DFT results

HSE06 on r2SCAN geometries gives an O atom (bonded to 1 In and 2 Ga at 1.87 to 2.10 Å) in melt-quenched amorphous InGaZnO4 (quench rate 3 K/ps) (pristine, quenched model 1) (remark: such values missed their lab check; a learned potential made the glass) a C_Q (e²qQ/h) of ¹⁷O of 6.27 MHz. hybrid DFT (HSE06) predicts that an O monovacancy in rutile (TiO2) (net charge 0, spin quantum number 1, approx. C1 local symmetry) has a summed spin population Σρ(O) of 0.09 electrons and a summed spin population Σρ(Ti) of 1.91 electrons. HSE06 ΔSCF on r2SCAN+rVV10 geometries predicts that a C atom (in C3H9HfNO; bonded to 2 H, N and C) of the adsorbed product of the step (O)2Hf(NEtMe)2* + H2O → (O)2Hf(NEtMe)(OH)* + HNEtMe (earlier: Hf(NEtMe)4 binds at O-H and loses NEtMe as HNEtMe, then the grafted group loses NEtMe as HNEtMe to another O-H) on amorphous SiO2 with 4.1 OH per nm² (coverage 0.69 per nm²) (remark: not checked against measurements; one small patch, and a learned potential made the glass; the surface is metastable, as it has a lower form; the product may have lower forms) has a ΔBE(C 1s) vs. gas-phase TEMAHf (reference C bonded to 2 H, N and C) of 0.07 eV. r2SCAN+rVV10 on rev-vdW-DF2 geometries predicts that an ordered monolayer of the amine C6H7N (R-NH2 → RNH2*, R = phenyl) on clean (-111) surface of monoclinic HfO2 (remark: not checked against measurements; a small difference, which magnifies errors; at one density or more, protons moved, so the layer isn't quite the equation's product) has an energy change per molecule added on taking the packing density from 2.29 to 4.58 per nm² (negative if energy is released) of -1.0 eV. ωB97M-V/SMD//B3LYP-D4 gives the first transition state in the aqueous cleavage of the Si-O bond of Si(OSiH3)2(SiH3)-OSiH3 (a cluster model of silicon's native oxide) by water (3 further explicit waters, in pure water, associative path; at this point: Si-O forms and 2 H transfers) a Wiberg bond index (WBI) for the Si-O bond to the departing group of 0.63, an IAO partial charge of the central Si of 1.49 e, an IAO partial charge of the leaving oxygen atom of -0.99 e and a WBI of the forming Si–O bond of 0.52. RPBE//rev-vdW-DF2 gives the surface reaction SiI4(ad) → SiI3(ad) + I(ad) on the Si termination of tetragonal MoSi2(112) in the presence of preadsorbed Si (7.3 atoms per nm²) (in-plane cell area 1.24 nm²) (remark: the search may have missed a lower arrangement of the layer; the clean surface was searched harder than the layer; it binds differently on the clean surface; the clean surface's value is doubtful) a ΔΔE_TS (covered − clean, each vs. gas phase) of 1.05 eV. r2SCAN+rVV10 predicts that Se-site Si in As2Se3 in C2/m (Wyckoff letter i, multiplicity 4, bonded to 3 As, mean bond length 2.64 Å) has a Bader charge of the Si atom in charge state 0 of 0.81 e and a Bader charge of the Si atom in charge state -2 of 0.46 e. detailed balance with unit sticking on rev-vdW-DF2 predicts that CH3C(CH2)NH2(ads) on β-Mo2N(001) (Mo/N-term.) (remark: this method missed its lab check on binding energies) has a base-10 logarithm of the desorption rate constant in s⁻¹ at 200 °C of -4.8, a base-10 logarithm of the desorption rate constant in s⁻¹ at 300 °C of -0.7 and a base-10 logarithm of the desorption rate constant in s⁻¹ at 400 °C of 2.2. r2SCAN-D4/SMD//B3LYP-D4 predicts that Zr–O bond cleavage in Zr(OH)3-OZr(OH)3 (a cluster model of ZrO2) by F⁻ in aqueous solution (microsolvated by 3 extra waters, 1 mol/L etchant, metal binds the entering ligand first) (remark: this method missed its lab check; the metal has fewer neighbors than in many solids, so may react far more easily than its film; the metal may hold too few waters; ωB97M-V's barriers on metals are below measured ones; forms with a further bridge, which can be much lower, were left out) has a Gibbs free energy barrier at 25 °C (largest rise from the reactants or any preceding minimum, including off-path minima) of 49.8 kJ/mol and a log10 of the Eyring rate constant per bond (s⁻¹) at 25 °C and 1 M etchant of 4.1. DFT-PBEsol predicts that the band of the bend of SiH bonded to three Si (2 modes per cell) at the reacting site after the step GeH4(g) → GeH3* + H* (at an adatom and the nearest rest atom (bare Si and bare Si)) on clean Si(111)-2×2 with adatoms (in-plane cell area of 1.5 nm²) (remark: not checked against measurements; the product may have lower forms; rough, from few k-points) has an in-plane infrared intensity I_x + I_y per cell of 580 km/mol. ωB97X-D3(BJ) predicts that an intermediate formed when NbI5 undergoes gas-phase ligand exchange with Al(CH3)3 to yield Nb(CH3)I4 and Al(CH3)2I (spin multiplicity 1, containing both the breaking and the forming bonds) has an Al–I distance (bond formed in the reaction) of 2.58 Å and a Mayer bond order for the aluminum–iodine bond established in the course of the reaction of 0.55. rev-vdW-DF2 predicts that Ir(acac)3* decomposition to Ir(CH3C(O)CC(CH3)O)(acac)2* and H* over Ir(211) (acac: acetylacetonate) (remark: this method missed its lab check) has an E_TS − E_IS, with the adsorbed reactant as initial state of 0.65 eV and a transition-state energy relative to the gas-phase reactant of -2.57 eV. optB88-vdW//r2SCAN+rVV10 predicts that the reaction PhSH → SPh* + H* (by S-H scission; PhSH = benzenethiol) on clean Mo(110) surface (A = 1.12 nm² per cell) (remark: not checked against measurements) has an adsorbed-product state energy with respect to the isolated reactants of -4.79 eV. B2GP-PLYP-D3(BJ)//ωB97X-D3(BJ) predicts that cleavage of the CuF–NH2 bond in gas-phase CuF(NH2) (remark: not checked against measurements; the double hybrid and the other functionals disagree) has an energy required to break the bond at T = 0 K of 1.83 eV. optB88-vdW//rev-vdW-DF2 predicts that the reaction Ru(cymene)(chd)(g) + 16 NH3(g) → Ru(s) + 16 HCN(g) + 27 H2(g) (chd: 1,3-cyclohexadiene, cymene: p-cymene) (remark: this method missed its lab check, putting depositions too far uphill) has a ZPE-uncorrected reaction energy (electronic energies only) of 33.72 eV, a Gibbs free energy of reaction at 200 °C and 1 bar partial pressure of each gas of 10.64 eV, a Gibbs free energy of reaction at 300 °C and 1 bar partial pressure of each gas of 7.14 eV and a Gibbs free energy of reaction at 400 °C and 1 bar partial pressure of each gas of 3.57 eV. r2SCAN on HSE06 geometries gives Al-site C in alpha-Al2O3 in R-3c (charge +3, spin 1, about C1 symmetry, nucleus: C with 3 O at 1.29 to 1.30 Å, part of the defect, 2.84 Å from the atom with the most spin) (remark: in a test radical the isotropic part was over 25% off the all-electron value) a carbon-13 contact hyperfine coupling of -0.05 MHz and a dipolar ¹³C hyperfine coupling constant T (A∥ = a_iso + 2T) of 0.49 MHz.